Formula & Symmetry & Case & Theory & Remark & Axial ¹⁹⁵Pt hyperfine coupling b (A∥ = a + 2b) [MHz] \\
\hline
ordered Hf$_{0.5}$Zr$_{0.5}$O$_2$ & Pc, no. 7 & Pt$_{Hf}$ defect, polar orthorhombic phase, Hf and Zr in alternate (001) planes, charge +1, spin 1/2, about C1 symmetry, nucleus: Pt with 6 O at 1.92 to 2.06 Å, part of the defect, 1.92 Å from the atom with the most spin & hybrid DFT (HSE06) & transition-metal guests' couplings missed their lab check; the orbital term is left out, and may be large & -128 \\